Simulation summary

HSE06 gives a V_Zn + 2H complex near the amorphous Al2O3/amorphous InGaZn4O7 interface (2.4 Å from interface 1 on the amorphous InGaZn4O7 side) (remark: one site in one model; shallow levels aren't counted) a stable charge state at the VBM of amorphous InGaZn4O7 of 1 e and a most stable charge state when E_F lies at the CBM of a-InGaZn4O7 of 0.00 e.